When AlInGa2O6 (space group Cm, monoclinic) is calculated with DFT (LDA) (remark: doubtful), the directionally averaged hole effective mass (harmonic mean) is 0.755 m_e.